Calculated properties

titanium trialuminide (TiAl<sub>3</sub>) [I4/mmm, #139], vacancy-assisted Na migration, replacing aluminum, with an aluminum-site vacancy as its partner / RPBE on r²SCAN geometries (remark: the same calculation in r2SCAN missed its lab check; an upper bound) / activation energy of diffusion at a fixed vacancy concentration: 0.95 eV
tungsten disilicide (WSi<sub>2</sub>) [I4/mmm, #139], vacancy-assisted Ni migration, replacing silicon, with a silicon-site vacancy as its partner / RPBE on r²SCAN geometries (remark: the same calculation in r2SCAN missed its lab check; may not be converged with the cell's size; a lower, disordered structure isn't counted) / activation energy of diffusion at a fixed vacancy concentration: 0.85 eV
titanium disilicide (TiSi<sub>2</sub>) [Fddd, #70], vacancy-assisted Ge migration, on the Si sublattice, in a pair with one Si vacancy, cell setting with a < b < c / PBEsol on r²SCAN geometries (remark: the same calculation in r2SCAN missed its lab check) / activation energy of diffusion at a fixed vacancy concentration: 0.52 eV
ruthenium aluminide (RuAl) [Pm-3m, #221], vacancy-assisted Ni migration, replacing ruthenium, with a ruthenium-site vacancy as its partner / PBEsol on r²SCAN geometries (remark: the same calculation in r2SCAN missed its lab check) / activation energy of diffusion at a fixed vacancy concentration: 2.35 eV
NiAl [Pm-3m], Co migration by the vacancy mechanism, on Al's site, paired with a vacancy of Al / PBEsol on r²SCAN geometries (remark: the same calculation in r2SCAN missed its lab check; an upper bound) / activation energy of diffusion at a fixed vacancy concentration: 1.89 eV
CuAl2 [I4/mcm], Ag migration by the vacancy mechanism, on Al's site, paired with a vacancy of Al / PBEsol on r²SCAN geometries (remark: the same calculation in r2SCAN missed its lab check) / activation energy of diffusion at a fixed vacancy concentration: 0.49 eV
scandium trialuminide (Al<sub>3</sub>Sc) [Pm-3m, #221], vacancy-assisted Co migration, replacing aluminum, with an aluminum-site vacancy as its partner / RPBE on r²SCAN geometries (remark: the same calculation in r2SCAN missed its lab check) / activation energy of diffusion at a fixed vacancy concentration: 1.38 eV
zirconium mononitride (ZrN) [Fm-3m, #225], vacancy-assisted Ni migration, replacing zirconium, with a zirconium-site vacancy as its partner / RPBE on r²SCAN geometries (remark: the same calculation in r2SCAN missed its lab check) / activation energy of diffusion at a fixed vacancy concentration: 2.41 eV
titanium mononitride (TiN) [Fm-3m, #225], vacancy-assisted Cu migration, replacing titanium, with a titanium-site vacancy as its partner / PBEsol on r²SCAN geometries (remark: the same calculation in r2SCAN missed its lab check) / activation energy of diffusion at a fixed vacancy concentration: 3.02 eV